Calculated properties

crystal	symmetry	method	remark	result
NiO2 (nickel(IV) oxide)	P42/mnm, no. 136	r2SCAN	-	largest site-resolved magnetic moment 0.29 μB; magnetization 0.18 T; magnitude of the spin polarization at the Fermi level 66 %; energy change from FM to the most stable non-FM ordering 7 meV per magnetic atom
Li2BaFeAlAs2P	Pmmn, no. 59	r2SCAN	-	largest site-resolved magnetic moment 2.65 μB; magnetization 0.00 T; magnitude of the spin polarization at the Fermi level 0.00 %; energy change from FM to the most stable non-FM ordering -345 meV per magnetic atom
Fe4Co3Ni	Im-3m, no. 229	r2SCAN	-	largest site-resolved magnetic moment 3.09 μB; magnetization 2.33 T; magnitude of the spin polarization at the Fermi level 67 %; energy change from FM to the most stable non-FM ordering 175 meV per magnetic atom
Cd3InCr8AsSe3S12	Pm, no. 6	r2SCAN	-	largest site-resolved magnetic moment 2.85 μB; magnetization 0.50 T; energy change from FM to the most stable non-FM ordering 11 meV per magnetic atom
MnTiIrO6	Pc, no. 7	r2SCAN+U	the magnetic order is undecided	largest site-resolved magnetic moment 2.79 μB; magnetization 0.38 T; magnitude of the spin polarization at the Fermi level 19 %; energy change from FM to the most stable non-FM ordering 0.0 meV per magnetic atom
Mn2Sc2Se5	R3m	r2SCAN+rVV10	the magnetic order is undecided	largest site-resolved magnetic moment 4.36 μB; magnetization 0.07 T; energy change from FM to the most stable non-FM ordering -69 meV per magnetic atom
Co2NiB2	Cmmm, no. 65	r2SCAN	-	largest site-resolved magnetic moment 0.88 μB; magnetization 0.51 T; magnitude of the spin polarization at the Fermi level 13 %; energy change from FM to the most stable non-FM ordering 13 meV per magnetic atom
Ca5CdNiSe7	R3m, no. 160	r2SCAN	-	largest site-resolved magnetic moment 1.43 μB; magnetization 0.00 T; energy change from FM to the most stable non-FM ordering -12 meV per magnetic atom
Cr(BF4)2	P42/m, no. 84	r2SCAN+U+rVV10	-	largest site-resolved magnetic moment 2.91 μB; magnetization 0.00 T; energy change from FM to the most stable non-FM ordering -126 meV per magnetic atom
MnCo3Ga4	P4/mmm, no. 123	r2SCAN	-	largest site-resolved magnetic moment 3.19 μB; magnetization 0.26 T; magnitude of the spin polarization at the Fermi level 18 %; energy change from FM to the most stable non-FM ordering 11 meV per magnetic atom
PdGa2O3	P21, no. 4	r2SCAN	the magnetic order is undecided	largest site-resolved magnetic moment 0.42 μB; magnetization 0.06 T; magnitude of the spin polarization at the Fermi level 49 %; energy change from FM to the most stable non-FM ordering 0.0 meV per magnetic atom
VCrGe2	C2/m, no. 12	r2SCAN	-	largest site-resolved magnetic moment 2.88 μB; magnetization 0.00 T; magnitude of the spin polarization at the Fermi level 0.00 %
ZrWMoO7	Cm	r2SCAN+rVV10	the magnetic order is undecided	largest site-resolved magnetic moment 0.58 μB; magnetization 0.05 T; magnitude of the spin polarization at the Fermi level 20 %; energy change from FM to the most stable non-FM ordering -4 meV per magnetic atom
Ti9Mn9Al2	P42/m, no. 84	PBEsol	-	largest site-resolved magnetic moment 1.06 μB; magnetization 0.27 T; magnitude of the spin polarization at the Fermi level 52 %; energy change from FM to the most stable non-FM ordering 8 meV per magnetic atom
Na4SrLa3V6W2O24	C2	r2SCAN	the magnetic order is undecided	largest site-resolved magnetic moment 1.16 μB; magnetization 0.07 T; magnitude of the spin polarization at the Fermi level 39 %; energy change from FM to the most stable non-FM ordering -36 meV per magnetic atom
Ti4V4N7	I4/mmm, no. 139	r2SCAN	-	largest site-resolved magnetic moment 1.31 μB; magnetization 0.00 T; magnitude of the spin polarization at the Fermi level 0.00 %; energy change from FM to the most stable non-FM ordering -162 meV per magnetic atom